Computed values

Task: estimate the TASK result for GaSb2O4Br [P4/mmm] (with the lattice vectors of InSb2O4Br).
Answer: optical transition energy (median) 6.862 eV